Computed values

Ga4AuRh5 (space group R-3m, no. 166) (reaction: release_Ga) was studied in the RPA on a reaction (on r2SCAN's orbitals), where its energy cost of releasing solid gallium in the random-phase approximation equals 1.45 eV per Ga atom.